At the r2SCAN + Boltzmann transport with a constant mean free path level, Li2CuSn [F-43m] (relaxed using the r2SCAN functional) (remark: not checked against measurements) shows a transverse ordinary magnetoresistance Δρ/ρ0 (three-axis mean, B × mean free path = 100 T·nm) of 0.58 %, a transverse ordinary magnetoresistance Δρ/ρ0 (three-axis mean, B × mean free path = 1000 T·nm) of 20 %, a relative resistivity change from orbital motion in a longitudinal magnetic field, averaged over three axes at Bℓ = 100 T nm of 0.49 % and a relative resistivity change from orbital motion in a longitudinal magnetic field, averaged over three axes at Bℓ = 1000 T nm of 16 %.
According to dielectric-dependent range-separated hybrid r2SCAN, W_Mo in free-standing monolayer 2H-MoSe2 has a charge state with the lowest formation energy at midgap EF of 0.00 e and a single stable charge state of 0.00 e.
According to r2SCAN+rVV10//rev-vdW-DF2, the reaction of adsorbed TiCl4 with adsorbed Al to form adsorbed TiCl3 and adsorbed AlCl on the Al-terminated (110) facet of Al3Ti (remark: this method puts whole depositions too far uphill; may include the slab's own magnetism) has an energy change of the surface reaction, each species adsorbed on its own of -0.03 eV.
At the transition-state theory on r2SCAN+rVV10 level, the reaction [C2H3O2]* + MoOF4 → F* + [C2H3O2]MoOF3 at a full inhibitor layer of acetic acid (bound by AcOH + OH* → C2H3O2* + H2O; 3.4 per nm²) on amorphous SiO2 with 4.1 OH per nm² (1.45 nm² cell, gas at 10 Pa) (remark: not checked against measurements; one patch of a glass that a learned potential made; the slab has a lower form; with estimated vibrations) shows an Arrhenius activation energy for desorption of the gaseous product at 400 °C of 0.96 eV, a log10 of the prefactor of desorption of the gaseous product in s⁻¹ at 400 °C of 19.3 and a common logarithm of k_des in s⁻¹ for the volatile product at 400 °C of 12.1.